Computed values

ordered Rb0.5K2.5As (11-20) (space group P3m1), thickness t = 8.7 Å / HSE06 / electron affinity 2.08 eV
CuLaO3 (010) (space group Pbcm), thickness t = 6.3 Å / r²SCAN+D3(BJ) / electron affinity 3.94 eV